Calculated properties

monoclinic Nb2O5 (diniobium pentoxide) [P2/m] by r²SCAN+rVV10 → energy per atom referenced to the I4/mmm structure -171.9 meV/atom
RbAgO [I4/mmm], started as I-4 by PET-MAD-S 1.6 (machine-learned potential) → energy per atom referenced to the I4/mmm structure -1.12 meV/atom
orthorhombic H (hydrogen) [Cmmm] by rev-vdW-DF2 → energy per atom referenced to the I4/mmm structure 3.68 meV/atom
orthorhombic SrO2 (strontium dioxide) [Cmcm] by DFT (LDA) (remark: doubtful: it includes the strain energy of another functional's geometry) → energy per atom referenced to the I4/mmm structure 56.83 meV/atom
RbCuO [I4/mmm], started as I4/m by SCAN (remark: doubtful: it includes the strain energy of another functional's geometry) → energy per atom referenced to the I4/mmm structure -0.01 meV/atom
orthorhombic Ta2O5 (ditantalum pentoxide) [Cmmm] by DFT-PBE (remark: doubtful: it includes the strain energy of another functional's geometry) → energy per atom referenced to the I4/mmm structure -114.9 meV/atom
CsAgO [I4/mmm], started as I4/m by DFT-PBE → energy per atom referenced to the I4/mmm structure 0.00 meV/atom
NaAgO [F-43m] by WC → energy per atom referenced to the I4/mmm structure 271.2 meV/atom
trigonal Mg2SiO4 (dimagnesium silicate) [P-3m1] by DFT-PBE → energy per atom referenced to the I4/mmm structure -59.18 meV/atom
hcp Cu [P63/mmc] by MACE-MPA-0 (machine-learned potential) → energy per atom referenced to the I4/mmm structure -30.13 meV/atom
La2CoO4 [Cmce], started as Cmc21 by SevenNet-l3i5 (machine-learned potential) → energy per atom referenced to the I4/mmm structure -17.15 meV/atom
alpha-cristobalite SiO2 [P41212] by PBE+rVV10L (remark: doubtful: it includes the strain energy of another functional's geometry) → energy per atom referenced to the I4/mmm structure -20.04 meV/atom